Calculated properties

Within TASK, an O-vacancy complex with 2 N in place of 2 neighboring O, near the interface between amorphous Al₂O₃ and the amorphous InGaZnO₄ beneath it (0.7 Å into the amorphous InGaZnO4 from interface 2) (remark: one site in one model; a metastable level in HSE06; includes a wider rearrangement of the stack; an unsure charge correction; the same calculation in HSE06 missed its lab check) is found to have a thermodynamic charge-state transition energy (+3/+2) measured from the valence band top of amorphous InGaZnO₄ of 1.43 eV.
an O vacancy with added NH near the interface of amorphous SiO2 on amorphous InGaZnO4 (0.8 Å into the amorphous InGaZnO4 from interface 1) was studied in HSE06 (remark: one site in one model; includes a wider rearrangement of the stack; this method missed its lab check), where its thermodynamic charge-state transition energy (+2/0) measured from the valence band top of amorphous InGaZnO₄ equals 1.34 eV.